| Crystal | Space group | Case | Functional | Remark | Result |
|---|---|---|---|---|---|
| tetragonal lead(II) tungstate | - | - | HSE06 | - | net spin moment 0.00 Bohr magnetons per atom |
| Zn₄SeS₃ | #160 | Nᵢ | the study of a defect (r2SCAN, against HSE06's band edges) | - | ΔHf of the defect at EF = E_VBM + Eg/2 in its most favorable growth limit 4.48 eV; ΔEf of the interstitial (EF at mid-gap, μ of the pure element) 3.45 eV |
| SrHf₂N₃ | #164 | - | r2SCAN | - | ρ_calc 10.15 g cm⁻³; E_hull (compound itself excluded from the hull) -7 meV/atom; E_coh 6.54 eV atom⁻¹; electronic density of states at the Fermi level N(EF) 0.21 per eV per atom |
| Ni₃Ir₂ | #12 | - | r2SCAN | - | formation energy 0.01 eV atom⁻¹ |
| CaPb | #123 | no spin | r2SCAN+rVV10 | - | ρ_calc 7.11 g cm⁻³; E_coh 3.32 eV atom⁻¹; electronic density of states at the Fermi level N(EF) 0.322 per eV per atom |
| Y3NTe3 | P21/c | - | r2SCAN | - | G 23 GPa; elastic modulus (E) 61 GPa |
| BeCdSi₂P₄ | #82 | - | DD-RSH-CAM with spin-orbit coupling | - | calculated Eg 2.06 eV |
| Ga₃AlO₆ | #148 | - | HSE06 | - | net spin moment 0.00 Bohr magnetons per atom |
| Sr₂₃MgSn₄O₃₂ | #65 | no spin | r2SCANh | - | mean atomic volume 17.0 Å³/atom |
| Sc₂₄Zn₁₂SiN₁₂ | #38 | no spin | r2SCAN | - | mean atomic volume 15.0 Å³/atom |
| Rh₃Te₈(101̄1) surface | #148 | - | RPBE | - | H adsorption energy (RPBE) -0.17 eV; O adsorption energy (RPBE) 1.63 eV; difference in energy of adsorption (H minus O) at the GGA-RPBE level -1.80 eV |
| Ti₃Sn₂O₁₀ | #35 | - | G0W0 from r2SCAN | - | calculated smallest vertical QP gap minus fundamental QP gap (G₀W₀ without e–h interaction) 0.00 eV |
| In4SbAs3 | P-43m | - | r2SCAN+rVV10 | - | mean atomic volume 29.7 Å³/atom |
| Zr₅Co₄Ni(010) surface | #63 | - | r2SCAN | on (010), with the saddle 0.76 eV below the gas | r2SCAN E_act for surface dissociation of H₂O (gas-phase initial state) 0.00 eV |
| Hg4Te3Se | I-42m | - | r2SCAN+rVV10 | - | net spin moment 0.00 Bohr magnetons per atom |
| Sc₅Pd₃(101̄0) surface | #193 | - | r2SCAN | - | surface formation energy 1.40 J/m² |
| MoNCl3 | P-1 | - | r2SCAN+D4 | - | G 7 GPa; elastic modulus (E) 17 GPa |
| AgCd2GaS4 | Pmn21 | - | r2SCAN+rVV10 | - | degree of flatness of the equilibrium particle shape 1; relative area of the most exposed facet family in the Wulff construction 43 %; area-weighted mean surface energy from the Wulff construction 0.56 J/m²; formation energy ΔEf for a 5 nm crystallite -0.596 eV atom⁻¹ |
| HfZrC₂(101̄4) surface | #166 | - | r2SCAN | - | adsorption energy of intact NH₃ (r²SCAN) -0.84 eV |
| Ca₂Ni₃O₈ | #12 | - | r2SCAN+U | - | elongation of the equilibrium morphology 1.26; degree of flatness of the equilibrium particle shape 1.17; relative area of the most exposed facet family in the Wulff construction 46 %; area-weighted mean surface energy from the Wulff construction 1.31 J/m²; formation energy ΔEf for a 5 nm crystallite -1.470 eV atom⁻¹; equilibrium morphology sphericity 0.90 |
| TaNb₆In | #166 | - | r2SCAN | - | formation energy 0.00 eV atom⁻¹ |
| YbAgSn | #187 | - | r2SCAN+rVV10 | - | elongation of the equilibrium morphology 1; degree of flatness of the equilibrium particle shape 1.19; area-weighted mean surface energy from the Wulff construction 1.161 J/m²; formation energy ΔEf for a 5 nm crystallite -0.393 eV atom⁻¹; equilibrium morphology sphericity 0.95 |
| CrTe₅ | #10 | - | r2SCAN+rVV10 | - | formation energy -0.14 eV atom⁻¹ |
| Sr₃V₂O₈ (strontium orthovanadate) | #148 | - | r2SCAN | - | net spin moment 0.00 Bohr magnetons per atom |
| LaGdAl₄ | #216 | - | r2SCAN | - | net spin moment 1.29 Bohr magnetons per atom |
| Sr₄BiRuV₆O₂₂ | #1 | - | r2SCAN | the magnetic order is undecided | maximum on-site magnetic moment 0.60 Bohr magnetons; magnetization 0.02 T; energy advantage of parallel spin alignment over the best alternative arrangement 0.0 meV per magnetic atom |
| Ag₂HgSiSe₄(001) surface | #121 | - | r2SCAN+rVV10 | - | surface formation energy 0.34 J/m² |
| InMo₆Se₄S₄(100) surface | #1 | - | r2SCAN | - | surface formation energy 0.39 J/m² |
| Al₂(CN₂)₃(011̄2) surface | #167 | - | band alignment in G0W0 (on r2SCAN's bands) | - | ionisation potential of the most stable crystal face from one-shot GW 8.56 eV; electron affinity from one-shot GW 3.01 eV |
| Mg₂Ag₅Ga₃(101) surface | #15 | - | r2SCAN | - | work function 4.41 eV |
| Ag₂C₃Se₃(111) surface | #2 | - | the study of adsorption in HSE06 (starting from r2SCAN's structures) | - | E_ads(H) from HSE06 0.208 eV; HSE06 adsorption energy of CO -0.18 eV; HSE06 adsorption energy of H relative to that of CO 0.38 eV |
| Tb₃Mn₂C₆ | #176 | - | r2SCAN | - | bulk modulus K 142 GPa |